Simulation summary

Compound & Space group & Case & lab value & Method & Result \\
\hline
Ca3MgSe4 & Cmmm & - & - & DFT-HSE06 & calculated direct band gap 3.11 eV; calculated band gap in the presence of spin-orbit coupling 2.97 eV \\
FeNi4 & Cmmm & (010) surface & FeNi4 (Fm-3m): work function = 5 eV & DFT-r2SCAN & workfunction 4.70 eV \\